{"formula": "GaIn4BN6", "sg": "P3, #143", "xc": "SevenNet-l3i5+D3(BJ) (machine-learned potential)", "lowest ω_opt(Γ) (< 0 if imaginary) [cm-1]": 104.2}
{"formula": "Ta3NbSn2O12", "sg": "P1", "xc": "DFT-PBEsol", "theoretical minimum direct energy gap [eV]": 1.987}
{"formula": "MgGaZn2", "sg": "Pmma, #51", "case": "-1% strain applied along the [001] axis", "xc": "hybrid DFT (HSE06)", "DOS near EF (about ±0.2 eV) [states/eV per atom]": 0.274, "energy difference ΔE with respect to the unstrained lattice [meV/atom]": 0.624, "uniaxial stress (tension positive) [GPa]": -0.928}
{"formula": "Ga2CuHf", "sg": "Cmcm, #63", "xc": "PET-MAD-S 1.6 (machine-learned potential)", "incompressibility [GPa]": 122}
{"formula": "NpBr4", "sg": "I41/amd, #141", "xc": "SevenNet-0 (machine-learned potential)", "lowest ω_opt(Γ) (< 0 if imaginary) [cm-1]": 17.59}
{"formula": "Al3Cu2", "sg": "P-3m1, #164", "case": "+1.6% strain applied along the [1-100] axis", "xc": "SCAN", "theoretical VBM–CBM gap [eV]": 0.00}
{"formula": "HfZrAg", "sg": "I4mm", "xc": "DFT (r2SCAN)", "incompressibility [GPa]": 115}
{"formula": "FeCo2Ga", "sg": "P4/mmm", "xc": "PET-OMat-S (machine-learned potential)", "lowest ω_opt(Γ) (< 0 if imaginary) [cm-1]": 124.3}
{"formula": "PbGe3SSe3", "sg": "Cm", "case": "-2.25% uniaxial strain along [010], other dimensions held", "xc": "DFT (r2SCAN)", "energy difference ΔE with respect to the unstrained lattice [meV/atom]": 3.565, "uniaxial stress (tension positive) [GPa]": -2.100}
{"formula": "AlLuH6", "sg": "R-3m, #166", "case": "at 4 gigapascals", "xc": "hybrid DFT (HSE06)", "theoretical minimum direct energy gap [eV]": 3.846, "directionally averaged hole effective mass (harmonic mean) [m_e]": 0.430}
{"formula": "AgMgCl3", "sg": "P21/m, #11", "xc": "r2SCAN+D4", "remark": "doubtful: it includes the strain energy of another functional's geometry", "E_form [eV atom⁻¹]": -1.55}
{"formula": "PdPt2Si4", "sg": "R-3m", "xc": "hybrid DFT (HSE06)", "DOS near EF (about ±0.2 eV) [states/eV per atom]": 0.252}
{"formula": "InAg4Y", "sg": "Cmmm, #65", "xc": "DFT (LDA)", "remark": "doubtful: it includes the strain energy of another functional's geometry", "E_form [eV atom⁻¹]": -0.17}
{"formula": "ZrSnS2Se2", "sg": "C2/m, #12", "xc": "optB88-vdW", "E_form [eV atom⁻¹]": -1.02}
{"formula": "cubic CdCsCl3", "sg": "Pm-3m, #221", "xc": "MACE-MPA-0 (machine-learned potential)", "longitudinal acoustic velocity (polycrystalline average) [km/s]": 3.392, "vt (polycrystal) [km/s]": 1.870, "elastic Debye temperature θD [K]": 198.5}
{"formula": "L11 CuPt", "sg": "R-3m, #166", "case": "+0.8% (10-10) biaxial strain", "xc": "DFT (r2SCAN)", "cell volume per atom [Å3/atom]": 13.8}